Calculated properties

Calculations on TiSn3Se8 in P2/m (under uniaxial strain of +2.4% in the [100] direction) with HSE06+D3(BJ) yield a V/N of 23.9 Å³ per atom.
Calculations on Zr2CN in Pmmn with DFT (LDA) yield a V/N of 12.1 Å³ per atom.